Simulation summary

With MACE-MPA-0 (machine-learned potential), we obtain for Pd4MnPt5Ni4 (Amm2) an elastic Debye temperature θ_D of 314.2 K.